Simulation summary

crystal & space group & system & method & specific surface energy [J m-2] \\
\hline
Mg5NiO6 & C2/m & (10-1) surface, ending in Mg5NiO6 over Mg5NiO6 & r2SCAN+U & 1.10 \\
La11 O26 V4 (010) surface & P-1, no. 2 & O-terminated, with O and O beneath & r2SCAN & 0.53 \\
SrLaCuSe3 & Cmcm & (010) surface, ending in half a plane of Sr over 2 Se & r2SCAN+rVV10 & 0.67 \\
Ba1 Ho2 O5 Pd1 (100) surface & P4/mbm, no. 127 & Ho-terminated, with 2 O beneath & r2SCAN & 1.68 \\
As1 La1 Pd1 (10-10) surface & P6$_{3}$/mmc, no. 194 & terminated by half a plane of La, with PdAs beneath & r2SCAN & 1.43 \\
Ca3PI3 & I4132 & (100) surface, ending in Ca over CaPI3 & r2SCAN+rVV10 & 0.40 \\
Mg5 Zn2 (100) surface & C2/c, no. 15 & Mg-terminated, with MgZn beneath & r2SCAN & 0.85 \\
La5 O7 S6 V3 (001) surface & Pmmn, no. 59 & S-terminated, with 2 La beneath & r2SCAN & 0.72 \\
BaSc2Bi2S & P4/mmm & (001) surface, ending in half a plane of Ba over Bi & r2SCAN+rVV10 & 0.52 \\
Mo1 P2 (100) surface & Cmc2$_{1}$, no. 36 & terminated by half a plane of Mo1 P2, with Mo1 P2 beneath & r2SCAN & 2.10 \\
S1 Zn1 (10-10) surface & P6$_{3}$mc, no. 186 & Zn$_{5}$S$_{5}$-terminated, with Zn$_{6}$S$_{6}$ beneath & r2SCAN & 0.86 \\
Ni1 Sn6 Tm2 (110) surface & Cmmm, no. 65 & Sn-terminated, with Tm beneath & r2SCAN & 0.94 \\
fcc La & Fm-3m & (100) surface, ending in La over La & r2SCAN & 0.72 \\
Na4 O5 U1 (001) surface & I4/m, no. 87 & Na4 O5 U1-terminated, with Na4 O5 U1 beneath & r2SCAN & 0.60 \\
CuSO4 & Pnma & (011) surface, ending in half a plane of CuO2 over O & r2SCAN & 0.37 \\
Al1 Ba3 O1 (100) surface & Pm-3m, no. 221 & terminated by half a plane of Ba$_{2}$O, with BaAl beneath & r2SCAN+rVV10 & 0.66 \\
Ba1 F4 O1 Ti1 (010) surface & Pbcm, no. 57 & terminated by 3 F, with Ba beneath & r2SCAN & 0.39 \\
orthorhombic Sr$_{2}$Si (101) surface & Pnma, no. 62 & SrSi-terminated, with Sr beneath & r2SCAN & 0.75 \\
alpha-CsCl & Pm-3m & (211) surface, ending in half a plane of CsCl over CsCl & r2SCAN+rVV10 & 0.29 \\
La1 Ni2 Sn2 (101) surface & I4/mmm, no. 139 & terminated by half a plane of La, with Ni beneath & r2SCAN & 1.11 \\
Ti4N3 & Cmmm & (201) surface, ending in Ti4N3 over Ti4N3 & r2SCAN & 1.69 \\
C15 EuPt$_{2}$ (110) surface & - & terminated by half a plane of Pt, with EuPt beneath & r2SCAN & 1.49 \\
Ni5 Sc1 (10-11) surface & P6/mmm, no. 191 & terminated by half a plane of Ni, with Ni and ScNi$_{2}$ beneath & r2SCAN & 2.27 \\
CrB-type SrSi (001) surface & Cmcm, no. 63 & SrSi-terminated, with SrSi beneath & r2SCAN & 0.60 \\
SrMn2As2 & I4/mmm & (103) surface, ending in Mn over As & r2SCAN & 0.64 \\
Co1 F6 Mg1 Sr1 (10-12) surface & P-31c, no. 163 & terminated by 2 F, with 2 F and MgCo beneath & r2SCAN+U & 0.57 \\
F2 O6 S2 Sn1 (010) surface & P2$_{1}$/c, no. 14 & terminated by 2 O, with S, OF and OF beneath & r2SCAN+rVV10 & 0.35 \\
Nb1 P1 Zr1 (210) surface & Pnma, no. 62 & P-terminated, with Zr beneath & r2SCAN & 2.00 \\
Bi2GeS4 & R-3m & (0001) surface, ending in S over Bi & r2SCAN+rVV10 & 0.14 \\
Al1 Cs3 Ge2 O7 (110) surface & C2/c, no. 15 & terminated by half a plane of Cs$_{4}$O$_{2}$, with Ge beneath & r2SCAN & 0.40 \\
Ca5 S1 Se4 (105) surface & Immm, no. 71 & Ca5 S1 Se4-terminated, with Ca5 S1 Se4 beneath & r2SCAN+rVV10 & 0.57 \\
Al4 C4 Hf1 (10-10) surface & P-3m1, no. 164 & HfAl$_{2}$C$_{2}$-terminated, with Al$_{4}$C$_{4}$ beneath & r2SCAN & 2.56 \\